| Formula | System | Functional | Remark | Shortest Zr(adsorbate)-Si(surface) bond length [Å] | Largest change in Zr-N bond length on adsorption [Å] | Largest change in Zr-C bond length on adsorption [Å] | Largest change in C-N bond length on adsorption [Å] |
|---|---|---|---|---|---|---|---|
| ZrCp(NMe2)3 adsorbed on bare NiSi(010), in the setting Pnma, whose b is the shortest axis | undissociated, 0.44 molecules/nm² | r2SCAN+rVV10 | partly dissociated, with a bond stretched by over 18%; the thin slab distorts; the surface is metastable, as it has a lower form | 3.05 | 0.545 | 0.055 | 0.047 |